Computed values

[HSE06] wurtzite AlN (P63mc), Ca on Al's site next to Zr on Al's site, charge -1, spin 1/2, about Cs symmetry, nucleus: N with 4 Al at 1.92 to 1.95 Å and 1 Zr at 2.73 Å, 2.73 Å from the atom with the most spin: C_Q(¹⁴N) = 0.59 MHz, EFG asymmetry parameter η = 0.49, net unpaired spin inside the atomic Voronoi polyhedron = 0.028 electrons, integrated s spin density inside the atomic PAW sphere = 0.001 electrons, l = 1 component of the spin population in the atom's PAW sphere = 0.003 electrons
[PBEsol ΔSCF on r²SCAN+rVV10 geometries] bare (001) surface of monoclinic HfO2, C atom (in C6H15O3Si; bonded to 2 H, O and C; C-O 1.49 Å, C-C 1.50 Å) of reacted Si(OEt)4 (split into C6H15O3Si (on Hf and O) and C2H5O (on Hf)), surface coverage 0.95 nm⁻² (remark: not checked against measurements; the surface is metastable, as it has a lower form; other products may be lower): C 1s BE shift vs. the C bonded to C, O and 2 H in tetraethoxysilane vapour = 0.83 eV
[optB88-vdW on rev-vdW-DF2 geometries] pristine RuAl(110), ordered monolayer of the amine C6H7N (R-NH2 → RNH2*, R = phenyl), areal density 3.19 nm⁻², 2-molecule supercell (remark: not checked against measurements; r2SCAN+rVV10's magnetism here may be an artefact; noisy by about 0.05 eV): work function of the surface without the monolayer = 4.92 eV
[r2SCAN] Rh (Fm-3m), free-standing (110) slab, 1.21 nm thick,, 9 atomic planes, ordered array of 9.8 H adatoms per nm² on the upper surface (remark: magnetic here, unlike the bulk, perhaps spuriously): perpendicular offset Δz of H above the highest-lying atom of the film = 1.11 Å, minimum distance between adsorbed H and its nearest Rh neighbor = 1.74 Å
[r2SCAN] 3C-SiC (F-43m), Al on Si's site next to interstitial H, 3C polytype, charge 0, Cs symmetry, atom: the defect's H, with 1 C and 1 Al as neighbours: maximum eigenvalue of the atom's 3×3 on-site Hessian block (all other atoms frozen) = 27.8 eV/Å², middle eigenvalue of the on-site force-constant matrix with all other atoms held fixed = 7.57 eV/Å², self-force constant along the softest principal axis with the rest of the lattice frozen = 1.53 eV/Å², E_ZP(H) − E_ZP(D) in the harmonic approximation = 85 meV
[HSE06-D3(BJ)//r²SCAN+rVV10] α-PdCl2(110), reaction Pd* + 2 Cl* + H2O(g) → Pd vacancy + PdCl(OH)(g) + HCl(g) at a top Pd atom (originally bonded to 4 Cl), 1.55 nm² cell (remark: r2SCAN+rVV10 missed its lab check on which materials etch; another spin state is close in energy): ΔE_rxn per atom removed (overall reaction) = 6.43 eV
[RPBE//r²SCAN+rVV10] pristine (010) facet of β-phase Ga2O3, etch step SOCl2(g) → Cl (on 2 Ga) + SOCl (on 1 Ga and 1 O) (SOCl2 breaking its S-Cl bond), 1.37 nm² supercell (remark: not checked against measurements; the surface is metastable, as it has a lower form): energy of adsorption before reaction (negative = favourable) = -0.10 eV, energy change on forming the product from the separated reactants = -1.44 eV
[harmonic transition-state theory on RPBE//rev-vdW-DF2] the reaction AlH3(N(CH3)3)* → AlH3* + N(CH3)3* on Al-terminated Al3Ti(110) precovered with 17.9 Ti per nm², 1.4 nm² cell (remark: the surface itself rearranges; the program warned about an electronic state; may be too fast, as any rise to the separated fragments isn't counted; further bonds break past the saddle): log10 of the reactive sticking coefficient at 300 °C = 0.0
[RPBE ΔSCF on r²SCAN+rVV10 geometries] adsorbate-free Ta(110), Si atom (in ClH2Si; bonded to 2 H and Cl, and to 3 Ta of the surface) of the adsorbed product of the step SiH2Cl2 → SiH2Cl* + Cl*, surface coverage 0.81 nm⁻² (remark: its lab check passed, but had no case like this; the product may have lower forms): Si 2p3/2 core-level binding energy (CLBE, Fermi-level reference, aligned to one measured peak) = 100.11 eV
[r2SCAN] (Ca, Zr) co-doped layered hexagonal AlN with 8.33% Ca and 8.33% Zr on the cation sites, layers held flat, wz (0001) in-plane lattice, ε_∥ = +1%, 1 SQS, Al40Ca4Zr4N48 (remark: not checked against measurements): ΔE relative to the wurtzite film = 303.9 meV per formula unit
[PBEsol] amorphous phase of Ir35Ti65, from a melt-quench simulation (remark: a learned potential made the glass): gravimetric density = 10.4 g/cm³
[PBEsol (partly with r²SCAN force constants) + T-matrix and Boltzmann transport] diamond-cubic Ge (Fd-3m), Co in an interstitial position, defect conc. 1E20/cm3, q = +1, 2 unpaired e⁻, excl. free-carrier scattering (remark: the same calculation in r2SCAN missed its lab check on dopants that give free carriers; leaves out scattering by the defect's spin or reorientation; the host's gap nearly or wholly closes in this functional; sensitive to a small gap between the defect's levels): lattice thermal conductivity suppression (1 − κ_L/κ_L,0) at room temperature = 33 %, excess thermal resistivity at room temperature = 9.7 m K/kW
[HSE06-D3(BJ)//r²SCAN+rVV10] 5-fold site on the CrF3(01-12) surface, reaction Cr(CH3)2* + F* + Al(CH3)3(g) → Cr(CH3)3* + AlF(CH3)2(g) at a top Cr atom (originally bonded to 5 F), surface unit cell of 1.27 nm² (remark: not checked against measurements; a state may be metastable; includes a rearrangement of the surface): reaction energy of ligand uptake = 1.48 eV
[r2SCAN] indium zinc oxide (amorphous, 5 In per 1 Zn), O atom (bonded to 3 In and 1 Zn; 2.74 Å from the defect) at an O vacancy holding one H (charge +1; as H on metal; the missing O was bonded to 3 In; nearest metals In at 1.9 Å, In at 2.0 Å, In at 2.1 Å, In at 3.6 Å and In at 3.7 Å) (remark: not checked against measurements; a learned potential made the glass; without the cell's charged background, about 0.2 eV higher per unit of positive charge; with the core hole its sign may differ): O 1s binding energy shift in the initial-state approximation, relative to the O mean in the pristine film = 0.14 eV, change in the atom's initial-state O 1s binding energy on introducing the defect = 0.30 eV
[r2SCAN] grain-boundary diffusion of O along the Σ11 (113)[1-10] symmetric tilt boundary of fcc Au (remark: this method missed its lab check): excess energy of O on a substitutional site over the most favorable O configuration there = 0.31 eV, energy penalty for interstitial occupancy by O relative to its most stable state there = 0.00 eV
[DD-PBE0 on HSE06 geometries] ZB InP, Ge substitutional on P, charge 0, spin 1/2, about C1 symmetry, nucleus: P with 4 In at 2.56 to 2.58 Å, 4.19 Å from the atom with the most spin (remark: sensitive to the k-mesh; the isotropic part lacks core polarization): isotropic ³¹P hyperfine coupling constant = 27.7 MHz, anisotropic part of the ³¹P hyperfine tensor, (A∥ − a_iso)/2 = 25.6 MHz
[r2SCAN] wurtzite Al0.75Sc0.25N with 2.08% Si on the cation sublattice and 2.08% C on the anion sublattice, cell relaxed to zero stress, single Al35Sc12SiCN47 SQS, all units switched together via the layered hexagonal phase (remark: not checked against measurements): switching barrier E_b = 140.8 meV per formula unit, reaction energy of polarization switching, E_final − E_initial, without dopant rearrangement = 19.3 meV per formula unit, P_s = ΔP/2 along the c axis = 118.0 μC/cm²
[DD-PBE0 on HSE06 geometries] diamond cubic Si (Fd-3m), complex formed by a substitutional Ga atom and a substitutional Pt atom, charge 0, spin 1/2, about Cs symmetry, nucleus: Si with 3 Si at 2.34 to 2.36 Å and 1 Ga at 2.39 Å, 4.01 Å from the atom with the most spin (remark: the isotropic part lacks core polarization): Si-29 contact hyperfine constant = -26.9 MHz, silicon-29 dipolar hyperfine coupling constant (A∥ − A_iso)/2 = -5.71 MHz
[PBEsol at r²SCAN's lattice] cubic GaAs, complex formed by a Cu substitutional on Ga and a N substitutional on As, charge -2, C3v symmetry, local vibrational mode: the highest of 2, 2-fold degenerate: vibrational wavenumber in the harmonic approximation using a cell with 64 sites and a single k point = 507 cm⁻¹
[r²SCAN + T-matrix and Boltzmann transport] B3 AlSb, O in an interstitial position, defect conc. 1E20/cm³, charge 0 (remark: this method missed its lab check; rough, as an atom is too loosely held to be harmonic): average phonon-defect scattering rate at 0.5 THz = 0.035 ns⁻¹, average phonon-defect scattering rate at 1 THz = 2.0 ns⁻¹, average phonon-defect scattering rate at 1.5 THz = 48 ns⁻¹, average phonon-defect scattering rate at 2 THz = 44 ns⁻¹, average phonon-defect scattering rate at 3 THz = 43 ns⁻¹
[HSE06] monoclinic ZrO2 (P2_1/c), complex formed by a Ta substitutional on Zr and a missing O atom, charge 0, spin 1/2, on the O site with 4 Zr at a mean 2.21 Å, about C1 symmetry, nucleus: Zr with 7 O at 2.05 to 2.27 Å, 3.42 Å from the atom with the most spin (remark: hardly checked against measurements for such a metal; the isotropic part is numerically unsure by about 3 MHz; the isotropic part lacks core polarization): isotropic component of the ⁹¹Zr hyperfine tensor = -8.06 MHz
[r2SCAN] indium gallium oxide (amorphous, 3 In per 1 Ga), O atom (bonded to 2 In and 1 Ga; 3.06 Å from the defect) at an O vacancy (charge 0; the missing O was bonded to 3 In and 1 Ga; nearest metals In at 1.7 Å, In at 2.0 Å, Ga at 2.4 Å, In at 2.7 Å and In at 3.6 Å) (remark: such values missed their lab check; a learned potential made the glass): NQCC C_Q for ¹⁷O = 4.73 MHz, EFG asymmetry parameter η = 0.22
[rev-vdW-DF2] bilayer of ZrSSe (Se-Zr-S from the bottom) on ZrSSe (S-Zr-Se from the bottom) in AbC BcA stacking, stacking written from the bottom layer up, anion sites capitalized (remark: not checked against measurements; sensitive to the choice of valence shells): total energy referenced to the AbC AbC stacking order = 35.86 meV per unit cell, van der Waals gap (distance between facing atomic planes) = 3.165 Å
[ωB97M-V//ωB97X-D3(BJ)] gas-phase conversion of the N,N'-dimethylacetamidinate complex Ir(Me-amd)(CO) to IrH(Me-amd)(OH)(CO) by oxidative addition of H2O, Me-amd: N,N'-dimethylacetamidinate (remark: this method missed its lab check on transition metals' reaction enthalpies): heat of reaction ΔH at 298 K = -118.5 kJ/mol, Gibbs free energy of the products relative to the reactants at 100 °C and 1 bar = -58.0 kJ/mol, Gibbs free energy of the products relative to the reactants at 200 °C and 1 bar = -42.0 kJ/mol, Gibbs free energy of the products relative to the reactants at 300 °C and 1 bar = -26.1 kJ/mol, Gibbs free energy of the products relative to the reactants at 400 °C and 1 bar = -10.6 kJ/mol
[PW6B95-D3(BJ)//ωB97X-D3(BJ)] vapor-phase SiHCl insertion into a bond of SnCl2 producing Sn(SiHCl2)Cl: heat of reaction ΔH at 298 K = -154.7 kJ/mol
[ωB97X-D3(BJ)] post-reaction complex of the abstraction HfF4 + SiCl3 → HfF3 + SiCl3F in the gas phase, spin-1/2 state: entropy relative to the separated reactants at 298 K and 1 bar = -155.3 J/(mol K), Hf···Cl separation in the shorter of the additional bonds joining the reactants = 2.54 Å, Hf–Cl Mayer bond order (shorter extra bond linking the reactants) = 0.61, length of the longer additional bond between the reactants (Hf-Cl) = 2.80 Å, Mayer bond order of the longer additional Hf-Cl bond between the two reactants = 0.28, net Hirshfeld charge on the first reactant moiety = -0.13 e
[r²SCAN+rVV10] hydroxylated α-Al2O3(0001) (15.3 bridging OH/nm²), band of the Al-O stretch of OH bonded to two Al (2 modes per cell) at the reacting site after the step O-H* + Si(nPr)Cl3 → O-Si(nPr)Cl2* + HCl, 1.4 nm² supercell (remark: not checked against measurements; the product may have lower forms; less sure, as it couples to atoms that were held): per-cell infrared absorption intensity for light polarized normal to the surface = 16 km/mol
[HSE06] an O vacancy with added N near the interface of amorphous ZrO2 on amorphous Al2O3, 0.1 Å into the amorphous Al2O3 from interface 1 (remark: one site in one model; a nearby site is lower; a lower state of another sort isn't counted; includes a wider rearrangement of the stack; an unsure charge correction; this method missed its lab check): E_t − E_v (+4/+2), a-ZrO2 = 1.12 eV
[PBEsol on rescaled r²SCAN geometries] Ir (Fm-3m), Mn_Ir-C_i pair, 108-atom host supercell (remark: not checked against measurements; the functionals find different magnetic states; only an order of magnitude, with no vibrational entropy): log10 of the equilibrium association constant K = [XY]/([X][Y]) in dilute solution at 100 °C (pair and free-solute concentrations per host atom) = 5.9, log10 of the equilibrium association constant K = [XY]/([X][Y]) in dilute solution at 400 °C (pair and free-solute concentrations per host atom) = 3.6
[r²SCAN+rVV10] SiO2 (amorphous, surface OH: 4.1 nm⁻²), band of the rock of CH2 bonded to C and N (mixed with the rock of CH3 bonded to C; the lower in wavenumber of 2 such; 2 modes per cell) at the reacting site before the step O-H* + (O)2Hf(NEtMe)2* → (O)3Hf(NEtMe)* + HNEtMe (earlier: Hf(NEtMe)4 binds at O-H and loses NEtMe as HNEtMe, then the grafted group loses NEtMe as HNEtMe to another O-H), 1.5 nm² supercell (remark: not checked against measurements; one small patch, and a learned potential made the glass): per-cell infrared absorption intensity for light polarized normal to the surface = 0.2 km/mol
[harmonic transition-state theory on rev-vdW-DF2] reaction IrF6* → IrF5* + F* on Si-terminated IrSi(011) (axes b < a < c) precovered with 3.8 N(CH3)2 per nm², 1.57 nm² surface supercell (remark: this method missed its lab check on clean surfaces' barriers; the layer rearranges into a higher form than its reference, and a lower one may exist; any barrier to entering the layer is left out; may be too fast, as any rise to the separated fragments isn't counted): log10(reaction probability per collision from the gas) at 300 °C, site blocking by the layer ignored = 0.0
[HSE06 (relaxed in HSE06)] H at an O vacancy site in amorphous In Sn oxide with In and Sn in the atomic ratio 9:1, mean over sites, Fermi level at the conduction band minimum, against ½O2 and ½H2 (remark: a learned potential made the glass; not checked against measurements; some of its traps are shallow in r2SCAN, and may ionise in a larger cell; at some sites another trap is over 1 eV lower): charged-state formation energy (q = -1) = 5.47 eV